We ran r²SCAN+U on KVBr3 (P63/mmc) and found that its magnetization M is 0.00 μB/atom.